Simulation summary

B8 FeO (No. 194)
functional: HSE06 hybrid DFT
calculated minimum vertical gap between the valence and conduction bands: 1.17 eV

cubic MgCr2Te4 (No. 227)
functional: HSE06 hybrid DFT
calculated minimum vertical gap between the valence and conduction bands: 1.31 eV

monoclinic LiAl(SeO4)2 (No. 12)
functional: HSE06 hybrid DFT
calculated minimum vertical gap between the valence and conduction bands: 5.32 eV

Ag3ScGeO5 (R-3m)
functional: r2SCAN meta-GGA
calculated minimum vertical gap between the valence and conduction bands: 0.94 eV